First-principles data

- Li$_{2}$K$_{4}$AsSb (space group Amm2): GGA-PBEsol polycrystalline transverse sound velocity 1.960 km s⁻¹, Debye temperature (elastic) 204.1 K
- Hf3Zr5C4S2O2 (space group Pm): SevenNet-l3i5 (machine-learned potential) polycrystalline transverse sound velocity 2.981 km s⁻¹, Debye temperature (elastic) 411.9 K
- Mn$_{4}$Ni$_{3}$Co (space group Im$\bar{3}$m): PET-OMat-S (machine-learned potential) polycrystalline transverse sound velocity 2.920 km s⁻¹, Debye temperature (elastic) 422.8 K
- Al4Se3STe2 (space group Cm): GGA-PBEsol polycrystalline transverse sound velocity 2.129 km s⁻¹, Debye temperature (elastic) 233.3 K
- Ni$_{3}$CoYb$_{2}$Si$_{4}$ (space group C222): MACE-MPA-0 (machine-learned potential) polycrystalline transverse sound velocity 2.777 km s⁻¹, Debye temperature (elastic) 372.1 K
- Zn$_{2}$Mg$_{2}$CaSrGe$_{4}$ (space group C222): PET-OMAD-S (machine-learned potential) polycrystalline transverse sound velocity 2.395 km s⁻¹, Debye temperature (elastic) 289.6 K
- HgSiO$_{3}$ (space group R$\bar{3}$c): GGA-PBEsol polycrystalline transverse sound velocity 3.382 km s⁻¹, Debye temperature (elastic) 529.2 K
- Zn$_{3}$SiGe$_{2}$C$_{3}$S$_{3}$ (space group P31m): PET-OMat-S (machine-learned potential) polycrystalline transverse sound velocity 3.960 km s⁻¹, Debye temperature (elastic) 528.0 K
- Li$_{8}$Te$_{3}$SeO$_{16}$ (space group P2): GGA-PBEsol polycrystalline transverse sound velocity 3.136 km s⁻¹, Debye temperature (elastic) 471.9 K
- Rh$_{2}$RuTa (space group Cmcm): MACE-MPA-0 (machine-learned potential) polycrystalline transverse sound velocity 3.012 km s⁻¹, Debye temperature (elastic) 408.9 K
- HgCd$_{4}$SeTe$_{4}$ (space group P1): PET-MAD-S 1.6 (machine-learned potential) polycrystalline transverse sound velocity 1.458 km s⁻¹, Debye temperature (elastic) 150.7 K
- HgZnCd$_{4}$Te$_{6}$ (space group P1): Stillinger-Weber (force field) polycrystalline transverse sound velocity 1.758 km s⁻¹, Debye temperature (elastic) 182.7 K
- Zn$_{4}$Ba$_{8}$N$_{4}$SbAs$_{2}$P (space group Cm): PET-OMat-S (machine-learned potential) polycrystalline transverse sound velocity 2.093 km s⁻¹, Debye temperature (elastic) 229.8 K
- GaAl$_{3}$In$_{4}$N$_{2}$As$_{6}$ (space group Cm): PET-OMat-S (machine-learned potential) polycrystalline transverse sound velocity 2.662 km s⁻¹, Debye temperature (elastic) 312.6 K
- Mg12Zn2InGa3 (space group P-6): SevenNet-0 (machine-learned potential) polycrystalline transverse sound velocity 1.697 km s⁻¹, Debye temperature (elastic) 208.2 K
- Sn$_{2}$CaK$_{2}$S$_{4}$ (space group C2/m): GGA-PBEsol polycrystalline transverse sound velocity 1.932 km s⁻¹, Debye temperature (elastic) 205.9 K
- Bi$_{4}$ScZr$_{3}$Cd$_{4}$ (space group I$\bar{4}$2m): MACE-MPA-0 (machine-learned potential) polycrystalline transverse sound velocity 1.355 km s⁻¹, Debye temperature (elastic) 153.9 K
- PbSnLa$_{4}$O$_{10}$ (space group P2/m): MACE-MPA-0 (machine-learned potential) polycrystalline transverse sound velocity 2.673 km s⁻¹, Debye temperature (elastic) 368.5 K
- AuAg$_{3}$Ta$_{6}$ (space group Amm2): r²SCAN polycrystalline transverse sound velocity 2.152 km s⁻¹, Debye temperature (elastic) 276.6 K
- La2Sc2HfZrPt4 (space group C222): r²SCAN polycrystalline transverse sound velocity 1.649 km s⁻¹, Debye temperature (elastic) 195.0 K
- CdZnCaTeO$_{6}$ (space group R3): GGA-PBEsol polycrystalline transverse sound velocity 3.049 km s⁻¹, Debye temperature (elastic) 438.4 K
- W$_{2}$TiZr$_{3}$Si$_{4}$ (space group Amm2): PET-OMAD-S (machine-learned potential) polycrystalline transverse sound velocity 3.431 km s⁻¹, Debye temperature (elastic) 449.3 K
- ordered In0.5Al0.25Ga0.25P0.5As0.5 (space group P2): GGA-PBEsol polycrystalline transverse sound velocity 2.770 km s⁻¹, Debye temperature (elastic) 318.5 K
- Bi$_{2}$Li$_{3}$La$_{3}$Sb$_{2}$ (space group I$\bar{4}$): MACE-MPA-0 (machine-learned potential) polycrystalline transverse sound velocity 1.990 km s⁻¹, Debye temperature (elastic) 220.2 K